Computed values

| compound | space group | system | theory | remark | result |
|---|---|---|---|---|---|
| Pb3PtS8 | R-3m, No. 166 | - | PBE | doubtful: the gap is so narrow that the bands may be inverted | hole effective mass mh* harmonically averaged over directions 1.264 m_0 |
| NaYBi6 | P4/mmm, No. 123 | at 1.5 GPa | PBE | - | calculated bandgap 0.00 eV |